According to ωB97M-V/SMD//B3LYP-D4, aqueous Si–N hydrolysis (cluster: Si(NH<sub>2</sub>)<sub>3</sub>-NHBH<sub>2</sub>, model for: SiBN, reagent: H2O, assisting species: H<sub>3</sub>PO<sub>4</sub>) (3 further explicit waters, etchant at 1 mol/L) (remark: this method missed its lab check) has a Gibbs free energy of association of the separated reactants into the reactant complex at 25 °C of -10.8 kJ mol⁻¹ and a free energy of the product complex with respect to the isolated reactants at 25 °C of -92.0 kJ mol⁻¹. According to r2SCAN+rVV10, the reaction O-H* + SiCl4 → O-SiCl3* + HCl (first ligand exchange) on hydroxylated (001) surface of anatase TiO<sub>2</sub>, bearing 4.7 terminal OH groups per square nanometre (1.28 nm² cell) (remark: the saddle covers only part of the step) has a ZPE correction to the transition state energy, referenced to the separated reactants of 0.04 eV. According to GGA-PBEsol, a single Ru adatom on a 1-ML pseudomorphic Rh overlayer on Cu(111) (remark: the same calculation in r2SCAN+rVV10 missed its lab check on metal adatoms; functionals disagree on its spin; the added element's arrangement is assumed) has an adsorption energy relative to the free atom (negative = bound) of -5.196 eV. According to PBEsol (partly with r2SCAN force constants) + T-matrix and Boltzmann transport, the point defect C<sub>O</sub> in alpha-aluminium oxide (R-3c, rhombohedral) (charge -1, 1 unpaired electron, no free-carrier scattering, 1e20 defects/cm³, averaged over directions) (remark: the same calculation in r2SCAN missed its lab check on dopants that give free carriers; leaves out scattering by the defect's spin or reorientation) has a lattice thermal conductivity at 300 K with defect scattering from the mass difference only of 36.3 W/m-K.